DFT results

crystal, symmetry, theory, energy of formation [eV per atom]
Au1 C8 Cs1, Pmmm, r2SCAN+rVV10, 0.00